First-principles data

formula  space group  functional  result
rhombohedral Ce3 N8 Nd4 Sm1  No. 166  r²SCAN  average QTAIM atomic volume of Ce 17.8 Å^3; average QTAIM atomic volume of Nd 17.9 Å^3; average QTAIM atomic volume of Sm 16.5 Å^3; average QTAIM atomic volume of N 15.6 Å^3
olivine Er2ZnS4  -  r²SCAN  average QTAIM atomic volume of Er 14.9 Å^3; average QTAIM atomic volume of Zn 13.3 Å^3; average QTAIM atomic volume of S 30.0 Å^3
elpasolite Cs2LiYBr6  -  r2SCAN+rVV10  average QTAIM atomic volume of Cs 38.6 Å^3; average QTAIM atomic volume of Li 3.9 Å^3; average QTAIM atomic volume of Y 14.4 Å^3; average QTAIM atomic volume of Br 39.0 Å^3
orthorhombic La2 Pu1 S5  No. 62  r²SCAN  average QTAIM atomic volume of La 20.4 Å^3; average QTAIM atomic volume of Pu 18.3 Å^3; average QTAIM atomic volume of S 25.7 Å^3
monoclinic Li2 O3 Pd1  No. 12  r²SCAN  average QTAIM atomic volume of Li 2.9 Å^3; average QTAIM atomic volume of Pd 10.6 Å^3; average QTAIM atomic volume of O 12.5 Å^3
rhombohedral Co3 Mg2 Sb1  No. 166  r²SCAN  average QTAIM atomic volume of Mg 6.0 Å^3; average QTAIM atomic volume of Co 18.0 Å^3; average QTAIM atomic volume of Sb 26.1 Å^3
orthorhombic In5 Mg5 Sr2  No. 47  r²SCAN  average QTAIM atomic volume of Sr 23.2 Å^3; average QTAIM atomic volume of Mg 12.3 Å^3; average QTAIM atomic volume of In 44.0 Å^3
NbCo  Pnma  r²SCAN  average QTAIM atomic volume of Nb 14.3 Å^3; average QTAIM atomic volume of Co 14.4 Å^3
tetragonal B2 N3 Rh2 Y3  No. 139  r²SCAN  average QTAIM atomic volume of Y 13.5 Å^3; average QTAIM atomic volume of Rh 15.7 Å^3; average QTAIM atomic volume of B 5.5 Å^3; average QTAIM atomic volume of N 16.1 Å^3
Rb2PaUS6  Fm-3m  r2SCAN+rVV10  average QTAIM atomic volume of Rb 28.1 Å^3; average QTAIM atomic volume of Pa 18.5 Å^3; average QTAIM atomic volume of U 18.2 Å^3; average QTAIM atomic volume of S 31.7 Å^3
Sr6Sn5N2  Pmmn  r²SCAN  average QTAIM atomic volume of Sr 21.6 Å^3; average QTAIM atomic volume of Sn 42.5 Å^3; average QTAIM atomic volume of N 22.5 Å^3
orthorhombic B2 Ce1 Ru2  No. 70  r²SCAN  average QTAIM atomic volume of Ce 19.6 Å^3; average QTAIM atomic volume of Ru 17.2 Å^3; average QTAIM atomic volume of B 9.7 Å^3
β-ZrNBr  -  r2SCAN+rVV10  average QTAIM atomic volume of Zr 11.4 Å^3; average QTAIM atomic volume of N 13.5 Å^3; average QTAIM atomic volume of Br 31.3 Å^3
tetragonal Fe1 Ge4 Ni1  No. 140  r²SCAN  average QTAIM atomic volume of Fe 11.3 Å^3; average QTAIM atomic volume of Ni 12.1 Å^3; average QTAIM atomic volume of Ge 15.8 Å^3
monoclinic Mn1 Na3 Np2 Te6  No. 12  r2SCAN+rVV10  average QTAIM atomic volume of Na 10.1 Å^3; average QTAIM atomic volume of Mn 14.7 Å^3; average QTAIM atomic volume of Np 23.0 Å^3; average QTAIM atomic volume of Te 46.3 Å^3
C13H14O5  P21  r2SCAN+rVV10  average QTAIM atomic volume of C 8.9 Å^3; average QTAIM atomic volume of H 6.6 Å^3; average QTAIM atomic volume of O 15.9 Å^3
NbCuGa  Amm2  r²SCAN  average QTAIM atomic volume of Nb 15.9 Å^3; average QTAIM atomic volume of Cu 13.1 Å^3; average QTAIM atomic volume of Ga 14.1 Å^3
YIrSn3  I4mm  r²SCAN  average QTAIM atomic volume of Y 19.2 Å^3; average QTAIM atomic volume of Ir 27.5 Å^3; average QTAIM atomic volume of Sn 25.4 Å^3
hexagonal La3 Pd5  No. 189  r²SCAN  average QTAIM atomic volume of La 21.4 Å^3; average QTAIM atomic volume of Pd 23.2 Å^3
trigonal Ba3 Nb2 O9 Ti1  No. 164  r2SCAN+U  average QTAIM atomic volume of Ba 21.0 Å^3; average QTAIM atomic volume of Ti 7.5 Å^3; average QTAIM atomic volume of Nb 9.6 Å^3; average QTAIM atomic volume of O 12.5 Å^3
hexagonal N2 S1 Sc3  No. 194  r²SCAN  average QTAIM atomic volume of Sc 9.4 Å^3; average QTAIM atomic volume of N 14.9 Å^3; average QTAIM atomic volume of S 21.9 Å^3
orthorhombic La1 N2 Nb1  No. 62  r²SCAN  average QTAIM atomic volume of La 18.4 Å^3; average QTAIM atomic volume of Nb 12.7 Å^3; average QTAIM atomic volume of N 12.7 Å^3
tetragonal Al1 Ca1 Ir2 Zr1  No. 119  r²SCAN  average QTAIM atomic volume of Ca 13.8 Å^3; average QTAIM atomic volume of Zr 14.4 Å^3; average QTAIM atomic volume of Ir 32.3 Å^3; average QTAIM atomic volume of Al 8.2 Å^3
monoclinic La3 Ni1 Pd2  No. 11  r²SCAN  average QTAIM atomic volume of La 23.7 Å^3; average QTAIM atomic volume of Ni 22.9 Å^3; average QTAIM atomic volume of Pd 27.0 Å^3
tetragonal Pd1 Rh1 Sn2 Sr1  No. 119  r²SCAN  average QTAIM atomic volume of Sr 19.9 Å^3; average QTAIM atomic volume of Rh 23.7 Å^3; average QTAIM atomic volume of Pd 22.9 Å^3; average QTAIM atomic volume of Sn 25.2 Å^3
MnSnVF6  P-31c  r2SCAN+U  average QTAIM atomic volume of Mn 10.1 Å^3; average QTAIM atomic volume of Sn 20.2 Å^3; average QTAIM atomic volume of V 10.5 Å^3; average QTAIM atomic volume of F 15.5 Å^3
MnFe3  P-6m2  r²SCAN  average QTAIM atomic volume of Mn 12.6 Å^3; average QTAIM atomic volume of Fe 13.0 Å^3
BaMgSiO4  P63  r²SCAN  average QTAIM atomic volume of Ba 25.4 Å^3; average QTAIM atomic volume of Mg 5.1 Å^3; average QTAIM atomic volume of Si 2.8 Å^3; average QTAIM atomic volume of O 17.9 Å^3
hexagonal Eu1 K1 O9 P3  No. 188  r²SCAN  average QTAIM atomic volume of K 21.0 Å^3; average QTAIM atomic volume of Eu 19.6 Å^3; average QTAIM atomic volume of P 3.0 Å^3; average QTAIM atomic volume of O 18.3 Å^3
tetragonal Hf3 In1 Tc2  No. 123  r²SCAN  average QTAIM atomic volume of Hf 14.6 Å^3; average QTAIM atomic volume of Tc 22.1 Å^3; average QTAIM atomic volume of In 24.6 Å^3
ScAgSn  F-43m  r²SCAN  average QTAIM atomic volume of Sc 12.7 Å^3; average QTAIM atomic volume of Ag 24.9 Å^3; average QTAIM atomic volume of Sn 30.5 Å^3
monoclinic B1 Eu1 Na1 O3  No. 12  r²SCAN  average QTAIM atomic volume of Na 7.4 Å^3; average QTAIM atomic volume of Eu 18.1 Å^3; average QTAIM atomic volume of B 1.7 Å^3; average QTAIM atomic volume of O 15.1 Å^3